Simulation summary

We ran r²SCAN+rVV10 on the band of the Si-O stretch of OH bonded to Hf and Si (one mode per cell) at the reacting site after the step O-H* + Hf(OMe)4 → O-Hf(OMe)3* + MeOH on Q³ α-cristobalite SiO₂(101) surface (4.9 SiOH nm⁻²) (lateral cell size 1.6 nm²) (remark: the product may have lower forms) and found that its mean internuclear distance r of the bonds taking part in the stretch is 1.665 Å and its bond-parallel Cartesian force constant k∥ between the two bonded atoms is 20.2 eV/Å².